We ran HISS on Au2Ga2Sn (P6_3/mmc) and found that its DOS within ~0.2 eV of E_F is 0.273 states/eV per atom. We ran r²SCAN on the (11-20) surface of CdZn4S2Te3 (R3m) (8.3 Å film) and found that its surface energy γ is 0.29 J/m². When Co2PtNi3 (R-3m) is calculated with OFR2, the DOS within ~0.4 eV of E_F is 1.171 states/eV per atom, the spin polarization P close to the Fermi level is -66.09 % and the maximum atom-resolved spin moment is 1.893 Bohr magnetons. We ran HISS on Ta3W4Mo2 (P-3m1) and found that its DOS within ~0.4 eV of E_F is 0.427 states/eV per atom.